First-principles data

Formula, Symmetry, System, Functional, Remark, Total magnetic moment per atom [μ_B/atom]
AmOBr (americium oxybromide), -, 2D form, rev-vdW-DF2+U+SOC, -, 1.89
CdMnSe₂, Cm, "under biaxial strain of +1.6% in the (001) plane, other dimensions fixed", DFT-LDA, -, 0.00
CoHf₅Ir₄, P4/mmm, -, r²SCAN, not the ground state, 0.17
Co₂O₃Sr, Cmmm, -, r²SCAN, doubtful, 0.45
F₆MoNa₂, P3̄1m, biaxially strained by +1.5% in the (101̄0) plane, MS1, -, 0.22
C12H36Cl12O6S6Tc3, P-1, at 3 GPa, rVV10, -, 0.12
NaAgMnTe2, Cm, at 1.5 GPa, DFT-LDA, -, 0.00
GaMn₄N₂Zn, P6̄m2, -, r²SCAN+rVV10, -, 1.38
Au₃Mo₂Pd₃, Pmmn, -, SOGGA11, -, 0.00
FeCN₂ (iron carbodiimide), P6̄m2, -, DFT-LDA, -, 0.00
CuLa₂MnSi₄, Amm2, -, MS-B86bl, -, 0.36
Co₃FeMnNi₂Pt, P2/m, "under biaxial strain of +3.6% in the (001) plane, other dimensions fixed", GGA-PBEsol, -, 1.55